Simulation summary

PET-OMAD-S (machine-learned potential) gives V$_{Ca}^{0}$ (16-fold site) in Ca$_{3}$Pt$_{7}$Al$_{2}$ (C2/m) (36-atom host supercell, chemical potentials taken from the elemental phases) (remark: doubtful: a label or description may not fit the structure that was computed) an E$_{form}$ of 2.55 eV.

OFR2 predicts that N$_{i}^{0}$ in Cu$_{6}$Zn$_{5}$Ge (P2/m) (24-atom host supercell, chemical potentials taken from the elemental phases) (remark: doubtful: it includes the strain energy of another functional's geometry) has an E$_{form}$ of 1.78 eV.

DFT (r2SCAN) gives N$_{i}^{0}$ in La$_{2}$Ag$_{3}$Cu$_{2}$ (C2/m) (28-atom host supercell, chemical potentials taken from the elemental phases) an E$_{form}$ of -1.34 eV.

hybrid DFT (HSE06) gives Mg$_{Ca}^{0}$ (site 2 of 2) in Ca$_{3}$MgO$_{4}$ (P4/mmm) (32-atom host supercell, chemical potentials taken from the elemental phases) (remark: doubtful: it includes the strain energy of another functional's geometry) an E$_{form}$ of 0.75 eV.